We ran DFT-LDA on La2Te2S (R-3m) (+3% biaxial strain in the (0001) plane) and found that its CBM effective mass is 0.71 mₑ.